{"compound": "(112̄0) 180° domain wall in wurtzite SiC", "system": "{11-20} inversion domain boundary, biaxially strained by +2% in the plane normal to [0001]", "method": "r²SCAN+rVV10", "remark": "this method missed its lab check", "excess length normal to the domain wall [pm]": 4}
{"compound": "the 180° domain wall on (31-40) in wurtzite GaN", "system": "an IDB* with a kink every 3½ cells, whose step moves those kinks, at +2% biaxial strain across the polar axis", "method": "r²SCAN+rVV10", "remark": "this method missed its lab check", "excess length normal to the domain wall [pm]": 5}
{"compound": "(101̄0) 180° domain wall in wurtzite AlN", "system": "zigzag inversion domain boundary of IDB* type, (0001) biaxial strain of -2%", "method": "r²SCAN+rVV10", "remark": "this method missed its lab check", "excess length normal to the domain wall [pm]": 2}